Calculated properties

With LDA, we obtain for Sc2ZnSnN4 (Pm) a CBM effective mass of 0.20 m_0.
With r2SCAN, we obtain for rhombohedral bismuth iron oxide (-1% isotropic strain within the (11-20) plane) a CBM effective mass of 3.32 m_0.
With HISS, we obtain for cubic perovskite barium zirconium oxide (-2% isotropic strain within the (110) plane) a CBM effective mass of 0.47 m_0.
Calculations on ScLaAl2O6 (P-3m1) with PBEsol yield a CBM effective mass of 0.41 m_0.
With EV93, we obtain for Be2HgZn2Se5 (R3m) a CBM effective mass of 0.18 m_0.
With HSE03, we obtain for an atomically thin sheet of PbFBr (using the PbFI cell parameters) a CBM effective mass of 0.48 m_0.
Measurements on SiC (alpha, wurtzite, P63mc) at ambient pressure find an electron mass of 0.6 m_e (300 K). With r2SCAN, we obtain for 33R-carborundum (at 4 GPa) a CBM effective mass of 0.46 m_0.
Calculations on B7N4P3 (I-4m2) (under uniaxial strain of +2% in the [100] direction) with r2SCAN yield a CBM effective mass of 0.36 m_0.